First-principles data

Task: estimate the RPBE at r²SCAN's lattice result for Si-site C complexed with a Si monovacancy in α-quartz SiO2 (charge 0, C1 symmetry, local vibrational mode: the highest of 5, in a phonon gap) (remark: its lab check passed, but had no case like this; may depend on the cell's size and k-points).
Answer: harmonic wavenumber 975 cm-1

Task: estimate the PBE0-D3(BJ)/SMD//B3LYP-D4 result for the aqueous reaction H3PO4 + SiF(OH)3 → H2O + SiF(OH)2(OP(O)(OH)2) (undissociated molecules at 1 mol/L in pure water, no explicit solvent) (remark: checked against only a few measurements).
Answer: Gibbs energy of reaction at 25 °C 13.1 kJ/mol

Task: estimate the r²SCAN result for Sb diffusion in bulk fcc Cu (remark: this method missed its lab check).
Answer: migration barrier of the pair of substitutional Sb and a vacancy on Cu sites 0.89 eV

Q: What does rev-vdW-DF2 give for an ordered monolayer of the alkyne C12H5F17 (R-C≡CH → RCC* + ½ H2, R = 1H,1H,2H,2H-perfluorodecyl) on pristine W(110) (2.83 molecules/nm², 1 per cell) (remark: not checked against measurements)?
A: The reaction energy per molecule (from the uncoated surface and the gas, negative if favourable) is -4.39 eV, the reaction energy per area (from the uncoated surface and the gas, negative if favourable) is -12.4 eV/nm² and the work function of the uncoated surface is 5.08 eV.

Q: What does LAK on r²SCAN geometries give for an O atom (neighbours Ga at 2.01 Å (which has 5 O), In at 2.09 Å (3 O), In at 2.23 Å (6 O), In at 2.49 Å (6 O); 3.33 Å from the defect) at an O vacancy holding one H (charge 0; as H on metal; the missing O was bonded to 2 In and 1 Ga; nearest metals Ga at 1.6 Å, In at 1.8 Å, In at 3.2 Å, Ga at 3.2 Å and Zn at 3.5 Å) in amorphous mixed oxide of indium, gallium and zinc in the atomic proportions 2:1:2 (remark: a learned potential made the glass; this form is never the stable one in HSE06)?
A: The net s spin on the atom (in its PAW sphere) is 0.004 electrons and the net p spin on the atom (in its PAW sphere) is 0.051 electrons.

Q: What does PBEsol + Boltzmann transport with a constant mean free path give for tetragonal vanadium hydride V2H in I4_1/amd (r2SCAN-relaxed structure) (remark: the same calculation in r2SCAN missed its lab check)?
A: The apparent carrier density from the size of the mean Hall coefficient at 295 K is 3.94 ×10²² cm⁻³ and the Hall mobility at 295 K per nm of mean free path is 2.08 cm²/(V s).

Q: What does ωB97M-V/SMD//B3LYP-D4 give for the breaking of the Sn-O bond in a cluster model of SnO2, Sn(OH)3-OSn(OH)3, on reaction with H2PO4⁻ in the aqueous phase (3 additional explicit waters, etchant concentration 1 mol/L, via initial coordination of the entering group to the metal) (remark: this method missed its lab check; the change with temperature is unreliable; the metal has fewer neighbors than in many solids, so may react far more easily than its film; the metal may hold too few waters; ωB97M-V's barriers on metals are below measured ones; forms with a further bridge, which can be much lower, were left out)?
A: The Gibbs energy barrier at 80 °C (largest rise from the reactants or any minimum reached first) is 41.9 kJ/mol, the log10 of the Eyring rate per bond in s⁻¹ (80 °C, 1 mol/L of etchant) is 6.7, the Gibbs energy barrier at 160 °C (largest rise from the reactants or any minimum reached first) is 44.0 kJ/mol and the log10 of the Eyring rate per bond in s⁻¹ (160 °C, 1 mol/L of etchant) is 7.7.

Q: What does r²SCAN + a Boltzmann size-effect model give for ε-Cu3Sn in Pmmn (top surface (100), transport along [001], monocrystalline, completely diffuse boundary scattering, cell chosen with a < b) (remark: not checked against measurements; its bulk resistivity comes from a calculation that missed its lab check)?
A: The square-wire resistivity at 295 K (5 nm wide) is 26.8 μΩ cm, the square-wire resistivity at 295 K (10 nm wide) is 17.0 μΩ cm and the square-wire resistivity at 295 K (20 nm wide) is 11.8 μΩ cm.

Q: What does r²SCAN+rVV10 give for strontium-doped tetragonal ZrO2 (P42/nmc) with a dopant cation fraction of 6.25%, compensating oxygen vacancies at a site fraction of 3.12% and the dopants filling neighboring cation planes one by one along the polar phase's c direction (variable-cell relaxation to zero stress, Zr30Sr2O62 supercell) (remark: the tetragonal cell is distorted, and is tetragonal only on average)?
A: The density is 5.928 g/cm³ and the effective polar phonon frequency is 261 cm-1.

Q: What does r²SCAN+rVV10 give for a free-standing (010) film of 6 cation layers cut from monoclinic (P21/c) Hf0.5Zr0.5O2 (Hf and Zr in alternate planes, with 3 H2O taken up on each face per 27 Å² cell) (remark: not checked against measurements; some molecules are loosely bound and turn easily; sensitive to the arrangement of H)?
A: The spacing between cation layers 1 and 2 (counted from the face with the higher vacuum level) is 2.611 Å, the spacing between cation layers 2 and 3 (counted from the face with the higher vacuum level) is 2.606 Å, the spacing between cation layers 3 and 4 (counted from the face with the higher vacuum level) is 2.604 Å, the spacing between cation layers 4 and 5 (counted from the face with the higher vacuum level) is 2.606 Å and the spacing between cation layers 5 and 6 (counted from the face with the higher vacuum level) is 2.610 Å.

Task: estimate the r²SCAN result for an O atom (bonded to 2 Ga and 1 Zn; 3.11 Å from the defect) at interstitial H (charge -1; as a hydroxyl; nearest metals Zn at 2.5 Å, Zn at 2.6 Å, In at 2.7 Å, Ga at 3.0 Å and Zn at 3.0 Å) in amorphous mixed oxide of indium, gallium and zinc in the atomic proportions 1:3:6 (remark: such values missed their lab check; a learned potential made the glass; it may ionize in a larger cell; metals trap two of the electrons, and in HSE06 such forms are almost never as stable as charge +1; includes a lasting rearrangement of the glass).
Answer: quadrupole coupling C_Q of ¹⁷O 5.59 MHz and field-gradient asymmetry η 0.12

Q: What does vdW-DF2 give for CF3 adsorbed on bare Rh(111) (coverage 1.01 per nm², intact) (remark: the same calculation in r2SCAN+rVV10 missed its lab check)?
A: The adsorption energy (negative if bound) is -2.07 eV.

Q: What does PBE0-D3(BJ)//ωB97X-D3(BJ) give for the gas-phase ion-pair formation e⁻ + Si(OH)(OEt)3 → Si(OH)(OEt)2⁺ + OEt⁻ + e⁻ (remark: not checked against measurements)?
A: The thermochemical threshold energy at 0 K is 9.67 eV.

Q: What does r²SCAN+rVV10 give for a slab model of the tetragonal HfO2 (110) surface (P42/nmc, free-standing, 4 cation layers) (indexing cell: 3.6 × 3.6 × 5.2 Å, in-plane lattice: relaxed, reference area: as cut, surfaces: bare, symmetry: fixed) (remark: the same calculation in HSE06 missed its lab check; keeps its phase only while its symmetry is held; the k-mesh can miss a band edge)?
A: The ionisation energy (from the bulk band edge, mean of both faces) is 8.44 eV.

Q: What does rev-vdW-DF2 give for the Si adatom on Ru(0001) (1.7 Si/nm², most stable site)?
A: The height of Si above the clean surface's top atoms is 1.73 Å, the distance from Si to the nearest Ru is 2.36 Å and the Bader charge of Si is 0.50 e.

Q: What does ωB97M-V//ωB97X-D3(BJ) give for the dissociative attachment process e + SF3Cl → Cl⁻ + SF3 in the gas phase (remark: not checked against measurements)?
A: The thermochemical threshold energy at 0 K is -1.18 eV.

Task: estimate the r²SCAN result for an In atom (bonded to 5 O at 2.07 to 2.25 Å) in amorphous InGaZnO4 with a low mass density of 4.75 g cm⁻³ (quenched, defect-free, sample ID 7) (remark: such values missed their lab check, which had only other elements; a learned potential made the glass).
Answer: quadrupole coupling C_Q of ¹¹⁵In -266 MHz and field-gradient asymmetry η 0.26

Q: What does r²SCAN give for the CsCl-type NiAl Σ3 (111)[1-10] symmetric tilt boundary with interstitial N (solute concentration per unit boundary area: 1.76 nm⁻²)?
A: The shortest N-Ni distance is 1.90 Å, the shortest N-Al distance is 1.99 Å, the Bader charge of the N solute is -2.20 e and the expansion normal to the boundary, relative to the clean one is 0.05 Å.

Q: What does PBE0-D3(BJ)//ωB97X-D3(BJ) give for the gas-phase ion-pair formation e⁻ + PPhCl2 → PCl2⁻ + Ph⁺ + e⁻ (remark: not checked against measurements)?
A: The thermochemical threshold energy at 0 K is 10.07 eV.

Task: estimate the optB88-vdW//rev-vdW-DF2 result for the CH2C(CH2)NC(CH2)N* → CH2C(CH2)N* + CH2CN* step on the Ni-terminated (100) facet of δ-Ni2Si, indexed with b < a < c (remark: not checked against measurements).
Answer: reaction energy (each species adsorbed separately) -0.50 eV

Q: What does r²SCAN-D4//PBE0-D3(BJ) give for the gas-phase reaction Zr(OEt)4 + NH3 → Zr(NH2)(OEt)3 + EtOH (remark: not checked against measurements; the saddle lies below the separated products; the barrier from the reactants' complex may be much higher)?
A: The activation enthalpy at 298 K (one step, from separated reactants) is 26.7 kJ/mol.

Task: estimate the HISS result for a Si vacancy near the interface of HfO2/SiO2 on Si0.75Ge0.25(001) strained to Si (7.3 Å into the Si0.75Ge0.25 from interface 1, the upper (001) face of Si0.75Ge0.25 against SiO2, at a site bonded to 2 Ge + 2 Si, Fermi level at the VBM of Si0.75Ge0.25, against Si) (remark: one site in one model; a nearby site is lower; a lower state of another sort isn't counted; not converged with the cell's size; not checked against measurements).
Answer: formation energy (charge +1) 3.85 eV

Task: estimate the rev-vdW-DF2//r²SCAN+rVV10 result for the etch step NF3(g) → 2 F (each on 1 W) + NF (on 1 O) (NF3 breaking its N-F bond) on bare m-WO3(001) surface (A = 1.08 nm² per surface cell) (remark: not checked against measurements).
Answer: activation barrier (from the adsorbed state) 0.62 eV, transition-state energy (relative to the separated reactants) 0.31 eV, reverse barrier 2.24 eV and overall barrier (largest rise from any state to a later one) 0.62 eV

Task: estimate the HSE result for In-site Mg complexed with an O monovacancy in bixbyite In2O3 (charge +2, spin 1/2, on the In site with 6 O at a mean 2.19 Å, about C1 symmetry, nucleus: Mg with 5 O at 1.99 to 2.10 Å, part of the defect, 2.03 Å from the atom with the most spin).
Answer: quadrupole coupling eQVzz/h of ²⁵Mg 12.2 MHz, field-gradient asymmetry η 0.28, net spin on the atom (in its Voronoi cell) -0.010 electrons, net s spin on the atom (in its PAW sphere) -0.002 electrons, net p spin on the atom (in its PAW sphere) -0.002 electrons and net d spin on the atom (in its PAW sphere) -0.001 electrons

Task: estimate the ωB97X-D3(BJ) result for the gas-phase ligand-exchange reaction ZrF4 + Al(C2H5)3 → Zr(C2H5)F3 + Al(C2H5)2F.
Answer: Zr-C distance (new bond in the first product) 2.19 Å, Zr-C Mayer bond order (new bond in the first product) 0.98, Hirshfeld charge on the Zr in the first product 0.93 e, Al-F distance (new bond in the second product) 1.67 Å, Al-F Mayer bond order (new bond in the second product) 1.06 and Hirshfeld charge on the Al in the second product 0.63 e

Q: What does ωB97M-V//r²SCAN+rVV10 give for the reaction O-H* + Ru(acac)2(CO)2 → O-Ru(acac)(CO)2* + Hacac (Ru(acac)2(CO)2 = bis(acetylacetonato)dicarbonylruthenium) on β-Si3N4(0001) with 6.0 OH/nm² and 6.0 NH/nm² (slab cell with a surface area of 1.50 nm²) (remark: not checked against measurements; the slab has a lower form)?
A: The reaction energy (from the separated reactants to the adsorbed products) is -0.30 eV, the reaction energy (from the separated reactants to the separated products) is 0.85 eV, the reaction energy (from the separated reactants to the separated products, with the surface annealed) is 0.43 eV and the desorption energy of the gaseous product is 1.15 eV.

Q: What does r²SCAN+rVV10 give for a slab model of the tetragonal ZrO2 (112) surface (P42/nmc, free-standing, 8 cation layers) (hkl for a 3.6 × 3.6 × 5.2 Å cell, ε_biax = +3%, bare) (remark: not checked against measurements)?
A: The energy of the equally strained crystal that it was cut from relative to the bulk monoclinic (P21/c) phase without strain is 108.7 meV per cation.

Q: What does harmonic transition-state theory on rev-vdW-DF2 give for SiH4(a) + Cl(a) → SiH3(a) + HCl(a) on C54 TiSi2(111) (Si-terminated) (remark: this method missed its lab check on barriers)?
A: The log10 of the backward rate constant in s⁻¹ (300 °C, per site at unit coverages) is 9.5.

Task: estimate the r²SCAN-D4//ωB97X-D3(BJ) result for the gas-phase dissociative ionization e⁻ + Ru(allyl)I(CO)2 → RuI(CO)2 + allyl⁺ + 2 e⁻ (remark: not checked against measurements).
Answer: thermochemical threshold energy at 0 K 10.64 eV

Task: estimate the GGA-PBEsol result for orthorhombic Mo-Pt compound MoPt2 in Immm (remark: not checked against measurements; the lattice has imaginary phonons at 295 K in one or more functionals).
Answer: ballistic conductance per area (across the (001) plane) 0.628 ×10¹⁵ S/m², ballistic conductance per area (across the (100) plane) 1.25 ×10¹⁵ S/m², ballistic conductance per area (across the (010) plane) 0.772 ×10¹⁵ S/m², ballistic conductance per area (across the (110) plane) 1.11 ×10¹⁵ S/m², ballistic conductance per area (across the (101) plane) 1.21 ×10¹⁵ S/m² and ballistic conductance per area (across the (011) plane) 0.744 ×10¹⁵ S/m²

Task: estimate the r²SCAN result for Mg-site Fe in magnesium oxide MgO (minimum-energy configuration at every charge state) (remark: not checked against measurements).
Answer: relaxation volume (charge -1, Fermi level at the valence band top) 4.7 Å³ and relaxation volume (charge -1, Fermi level at the conduction band bottom) -5.1 Å³

Task: estimate the ωB97X-D3(BJ) result for gaseous Zr(NMe2)2(OH)⁻ (singlet, anion of: bis(dimethylamido)(hydroxo)zirconium).
Answer: Hirshfeld charge on the Zr atom 0.08 e, Hirshfeld charge on each dimethylamido ligand -0.36 e and Hirshfeld charge on the hydroxo ligand -0.36 e